Computed values

With PET-OMAD-S (machine-learned potential), we obtain for the palladium platinum boride PdPt5B4 (C2) an atomic volume of 12.0 Å³ per atom.
Calculations on the (010) surface of brookite TiO2 (Pbca) (13.8 Å film) with HSE06 yield a CBM depth below vacuum of 4.95 eV. Experimentally, TiO2 (phase not stated) has an electron affinity of 4.1 eV.
With r2SCAN+D3(BJ), we obtain for ordered PtS0.25Se1.75 (P3m1) a lattice constant a of 3.704 angstrom and a length of lattice vector c of 20.94 angstrom.
With r²SCAN, we obtain for a V_{Sc} (q = 0) center in Sc-Ta-Fe compound ScTaFe4 (F-43m) (supercell size: 24 atoms) an electronic density of states near the Fermi level (within about 0.4 eV) of 0.559 states/eV per atom, an electron spin polarization in an energy window around E_F of -6.83 %, a cell spin magnetic moment of 28.15 Bohr magnetons and a largest local magnetic moment (spin contribution) of 2.551 Bohr magnetons.
Calculations on the samarium rhodium germanide SmRh2Ge2 (I4/mmm) with PBEsol+DMFT yield a maximum long-time d-shell magnetic moment in the paramagnetic phase of 0.000 Bohr magnetons, a highest instantaneous on-site magnetic moment of the d electrons of 1.197 Bohr magnetons and a mass enhancement factor of 1.052.
Calculations on the lithium vanadium fluoride LiVF4 (Cmmm) with SevenNet-l3i5 (machine-learned potential) (remark: without LO-TO splitting) yield a highest phonon wavenumber at q = 0 (without LO–TO splitting) of 526 cm^-1.
With r²SCAN, we obtain for a (11-20) slab of cobalt rhodium fluoride CoRhF6 (R-3) (7.4 Å thick film) (remark: doubtful: the reference from which the result counts may be unsound) a surface energy of 0.84 J/m^2.
With PBEsol, we obtain for ordered Mg0.5Zn0.5O (I-42d) (+0.75% biaxial strain in the (001) plane) a calculated widest DOS gap near the Fermi level E_F of 1.894 eV and a calculated energy separation between the highest filled and lowest empty states of 1.894 eV. When Mg0.5Zn0.5O (alloy) is measured, the band gap is 4.5 eV (film).
Calculations on a (001) slab of Sc-Zr-Zn compound ScZrZn3 (Cmcm) (8.5 Å thick film) with r2SCAN+D3(BJ)-ATM yield a surface energy of 1.90 J/m^2.
Calculations on a (010) slab of Ta-Nb-Ru compound Ta2Nb3Ru (Cmmm) (20.4 Å thick film) with r²SCAN yield a mean NN distance of 2.754 angstrom, a vertical distance between the film's topmost and bottommost nuclei of 18.31 angstrom and a minimum interatomic distance of 2.630 angstrom.
With SevenNet-l3i5 (machine-learned potential), we obtain for KAgF3 (potassium trifluoroargentate(II)) (Pm-3m) a formation energy per atom of -1.91 eV per atom.
With PBEsol, we obtain for Sc6Sb3AsSe2(010) surface (C2/m) (17.7 Å thick film) an E_vac − E_F of 3.79 eV.